According to an estimate of Ce³⁺'s light (r2SCAN+U ΔSCF and a learned potential's force constants, scaled to measurement), YOI in #129 has an estimated photon energy of 5d → 4f emission from trivalent cerium of 3.06 eV. At the DFT-r2SCAN level, BAs3N in P-3 shows a net magnetization of 0.00 μB per atom. At the DFT-r2SCAN level, Ti<sub>36</sub>CaSi<sub>17</sub>N<sub>18</sub> in #187 shows a density of 4.64 g/cm^3, a ΔE vs. competing phases of 104 meV/atom, a cohesive energy of the solid of 5.94 eV atom⁻¹ and a DOS(E<sub>F</sub>) of 0.37 per eV per atom. At the r2SCAN+rVV10 level, GaAsO<sub>4</sub> in #13 shows a net magnetization of 0.00 μB per atom.